| formula | space group | case | theory | calculated band gap [eV] |
|---|---|---|---|---|
| Br2 Pd1 S6 | P1̄ | uniaxial ε_[001] = +1%, ε_⊥ = 0 | rev-vdW-DF2 | 0.95 |